Calculated properties

Ga$_2$Si$_2$O$_7$ in #14 | G0W0 with spin-orbit coupling | calculated E$_g$: 7.10 eV
strontium calcium zirconium oxide SrCa$_7$Zr$_{12}$O$_{32}$ in #8 | r2SCAN | total magnetic moment per atom: 0.00 μ_B/atom
YCrTeO$_6$ in #163 | r2SCAN | largest atom-resolved magnetic moment: 2.39 μ_B | volume magnetization μ$_{0M}$: 0.00 T | energy of the lowest non-ferromagnetic order relative to the ferromagnetic state: -8 meV per magnetic atom
barium strontium vanadium oxide Ba$_{23}$Sr$_8$VO$_{32}$ in #123 | r2SCAN0 | formation energy from the elements: -2.75 eV/atom